{"compound": "GaN(101̄0) with 4.1 × 10¹⁴ OH cm⁻² replaced by F, starting from one OH per top Ga and one H per top N", "system": "A = 0.99 nm² per surface cell", "method": "HSE06//r2SCAN+rVV10", "highest occupied energy level in the top half of the slab with respect to vacuum [eV]": -8.14, "conduction band edge of the slab's upper half on the absolute (vacuum) scale [eV]": -4.31}